Simulation summary

Mg4SnSiO8 (space group F-43m) by PBE+D3(BJ) → enthalpy of mixing ΔH$_{mix}$ from the Fd$\bar{3}$m end members Mg$_{2}$SiO$_{4}$ and Mg$_{2}$SnO$_{4}$ 33.25 meV/atom